{"compound": "monoclinic SrSbS2Cl", "space_group": "C2/m", "method": "DFT-PBEsol", "min. optical phonon freq. at Γ (imag. as negative) [cm-1]": 21.18, "average high-frequency dielectric constant": 5.838, "isotropically averaged refractive index n(λ → ∞)": 2.416}
{"compound": "NiAuIn4", "space_group": "P4/mmm", "method": "DFT (LDA)", "min. optical phonon freq. at Γ (imag. as negative) [cm-1]": 80.75}
{"compound": "infinite-layer CaCuO2", "system": "uniaxial [110] strain of +1.5%, laterally clamped", "method": "DFT-r2SCAN", "min. optical phonon freq. at Γ (imag. as negative) [cm-1]": 141.3}
{"compound": "tetragonal RbFeSe2", "space_group": "I-4m2", "method": "DFT-r2SCAN", "remark": "not the ground state; doubtful: it relaxed to a cell whose proportions differ from the given one's by over 8%", "min. optical phonon freq. at Γ (imag. as negative) [cm-1]": 72.29}
{"compound": "tetragonal Fe5Ni", "space_group": "P4/mmm", "system": "under uniaxial strain of -3% in the [001] direction", "method": "PET-OMat-S (machine-learned potential)", "remark": "not the ground state", "min. optical phonon freq. at Γ (imag. as negative) [cm-1]": 74.32}
{"compound": "hexagonal FrLaO2", "space_group": "P63/mmc", "method": "HSE03+SOC", "min. optical phonon freq. at Γ (imag. as negative) [cm-1]": 29.61}
{"compound": "tetragonal MgAs2", "space_group": "I4122", "system": "shear strain of +1.8% between the [110] and [001] directions", "method": "DFT-PBEsol", "min. optical phonon freq. at Γ (imag. as negative) [cm-1]": 73.43, "average lattice thermal conductivity at 300 K [W/(m K)]": 4.034, "κ_lat ⊥ c at 300 K [W/(m K)]": 3.372, "phonon thermal conductivity along the c-axis at 300 K [W/(m K)]": 5.359, "direction-averaged lattice contribution to the thermal conductivity at 300 K with every element isotopically pure [W/(m K)]": 4.057}
{"compound": "CClF3", "space_group": "Cmc21", "system": "at 2 GPa", "method": "rVV10", "min. optical phonon freq. at Γ (imag. as negative) [cm-1]": 48.34}